* reaction Mo((CH3)3CN)2Cl2* + Al(CH3)3* → Mo((CH3)3CN)2Cl* + Al(CH3)3Cl* on Mo(110): harmonic transition-state theory on optB88-vdW//rev-vdW-DF2 (remark: the same calculation in rev-vdW-DF2 missed its lab check on barriers; only an estimate, as no saddle converged) log₁₀(k_1/s⁻¹), forward step, per site with θ = 1 for each adsorbed reactant, T = 200 °C 2.4, log₁₀(k_1/s⁻¹), forward step, per site with θ = 1 for each adsorbed reactant, T = 300 °C 4.2, log₁₀(k_1/s⁻¹), forward step, per site with θ = 1 for each adsorbed reactant, T = 400 °C 5.4
* loss of the cyclic CCHCHCHCH ligand from adsorbed Ru(cyclo-CCHCHCHCH) to the Ru(10-11) surface, leaving Ru*: harmonic transition-state theory on RPBE//rev-vdW-DF2 log10(k_1/s⁻¹), forward step, T = 200 °C 6.4, log10(k_1/s⁻¹), forward step, T = 300 °C 7.6, log10(k_1/s⁻¹), forward step, T = 400 °C 8.4, log10 of the reverse rate constant in s⁻¹ at 300 °C, per site at unit coverages 7.5